Computed values

[r2SCAN+rVV10] polar orthorhombic (Pca21) Hf0.5Zr0.5O2 with Ca on 3.12% of the cation sites and compensating vacancies on 1.56% of the O sites, (111) film at +3% biaxial strain, one quasi-random Zr16Hf15CaO63 cell: effective coordination number of Ca = 5.9, mean bond length of Ca = 2.327 Å, effective coordination number of Hf = 6.5, mean bond length of Hf = 2.137 Å, effective coordination number of Zr = 6.4, mean bond length of Zr = 2.152 Å
[r2SCAN+rVV10] O-deficient, Ca-doped monoclinic HfO2 (P21/c), 3.12% of cation sites holding Ca and 1.56% of O sites empty for charge neutrality, +2% biaxial strain relative to the polar phase's (111) plane, lowest-energy orientation for this phase, one Hf31CaO63 SQS cell: effective coordination number of Ca = 5.9, mean bond length of Ca = 2.273 Å, effective coordination number of Hf = 6.6, mean bond length of Hf = 2.121 Å, effective coordination number of O = 3.4, mean bond length of O = 2.121 Å
[r2SCAN+rVV10] antipolar o-ZrO2 (Pbca) with 3.12% Ca cation substitution compensated by 1.56% vacancies on the O sublattice, +1% biaxial strain relative to the polar phase's (001) plane, lowest-energy orientation for this phase, one Zr31CaO63 SQS cell: effective coordination number of Ca = 6.0, mean bond length of Ca = 2.314 Å, effective coordination number of Zr = 6.7, mean bond length of Zr = 2.151 Å, effective coordination number of O = 3.4, mean bond length of O = 2.151 Å
[r2SCAN+rVV10] polar orthorhombic (Pca21) Hf0.5Zr0.5O2 with Ca on 6.25% of the cation sites and compensating vacancies on 3.12% of the O sites, (111) film at +2% biaxial strain, one quasi-random Hf15Zr15Ca2O62 cell: effective coordination number of Ca = 5.9, mean bond length of Ca = 2.327 Å, effective coordination number of Hf = 6.5, mean bond length of Hf = 2.133 Å, effective coordination number of Zr = 6.4, mean bond length of Zr = 2.146 Å